Calculated properties

We ran r2SCAN meta-GGA on Te substituting for Mg (4-fold site) in Mg3BN3 in P63/mmc (1 in 18) (remark: doubtful: the result may have an error that comes from the set-up or the analysis) and found that its mean distance from the doped site to its 4 nearest neighbours is 2.466 Å.

We ran DFT-LDA on germanium substituting for aluminum in Ca2Al2Se5 (calcium aluminum selenide) in P-3m1, No. 164 (1 out of 8) (remark: doubtful: it includes the strain energy of another functional's geometry) and found that its substitution energy is 2.1 eV.

We ran DFT-LDA on indium substituting for cadmium (site 2 of 2) in ordered Cd0.5Zn0.5O in P2, No. 3 (1 out of 6) and found that its substitution energy is -0.7 eV.

We ran r2SCAN meta-GGA on ordered ScSe0.8S0.2 in I4/m, No. 87 and found that its density of states within about 0.2 eV of the Fermi level is 0.412 states/eV per atom.

When a (001)-oriented surface of K2Pd3Te4 (potassium palladium telluride) in Fmmm, No. 69 (d_slab = 13.5 Å) is calculated with revTPSS, the electron affinity is 3.0 eV.

We ran r2SCAN meta-GGA on Li substituting for Sn in Ag2SnTiS4 in Pmn21 (1 in 4) (remark: doubtful: the moment doesn't fit the electron count, so bands are partly filled on this k-mesh) and found that its net spin moment of the cell is 0.619 μB and its largest spin moment on one atom is 0.055 μB.

When boron substituting for phosphorus in Nb4CoP (niobium cobalt phosphide) in P4/mcc, No. 124 (1 out of 4) is calculated with PET-MAD-S 1.6 (machine-learned potential), the substitution energy is 1.1 eV.

We ran BEEF-vdW on silver substituting for lithium in LiLa2FeO6 (lithium lanthanum iron oxide) in R-3, No. 148 (1 out of 4) (remark: not the ground state) and found that its substitution energy is 4.3 eV.

We ran PBEsol+DMFT on zinc substituting for cobalt (site 4 of 4) in Co-Ag-Cu compound Co2AgCu2 in P3m1, No. 156 (25% Zn doping) and found that its largest lasting moment of a d shell in the paramagnet is 0.875 μB and its largest instantaneous moment of a d shell is 1.661 μB.

We ran r2SCAN meta-GGA on bismuth substituting for selenium (site 1 of 2) in Cu2HgSnSSe3 in Cm, No. 8 (1 out of 12) and found that its lattice constant a is 8.255 Å, its lattice constant b is 8.186 Å, its lattice constant c is 7.050 Å, its mean distance from the doped site to its 4 nearest neighbours is 2.744 Å and its change in volume per atom is 1.678 %.

We ran BEEF-vdW on the La-Ir-Zn compound LaIrZn in Imma, No. 74 and found that its density of states within about 0.4 eV of the Fermi level is 0.707 states/eV per atom.

When arsenic substituting for sulfur in ordered BeS0.5Se0.5 in P-4m2, No. 115 (6.25% As doping) is calculated with DFT (PBEsol), the net spin moment of the cell is 0.997 μB and the largest spin moment on one atom is 0.203 μB.